Computed values

- Hf3B3C (Cmcm): r2SCAN meta-GGA C_abs/V of a small sphere in water (400–700 nm) 12 μm²/μm³, C_abs/V of a small sphere in water (700–1350 nm) 5.0 μm²/μm³
- ZrCaAs2 (No. 166): r2SCAN meta-GGA C_abs/V of a small sphere in water (400–700 nm) 16 μm²/μm³, C_abs/V of a small sphere in water (700–1350 nm) 4.4 μm²/μm³
- Ni4ZrMg (No. 216): r2SCAN meta-GGA C_abs/V of a small sphere in water (400–700 nm) 16 μm²/μm³, C_abs/V of a small sphere in water (700–1350 nm) 3.9 μm²/μm³
- PdLaSb (No. 186): r²SCAN+rVV10 C_abs/V of a small sphere in water (400–700 nm) 15 μm²/μm³, C_abs/V of a small sphere in water (700–1350 nm) 2.0 μm²/μm³